GaScAl2B2N6 (Cm) / DFT (PBE) (remark: doubtful: the cell and its end members may not have kept one structure) / ΔE_mix vs. Cm GaAl3B2N6 and Cm GaSc3B2N6 35.14 meV per atom